Calculations on Ti4Mn5Al in P4/m with r2SCAN yield a net spin moment of 0.86 μB/atom.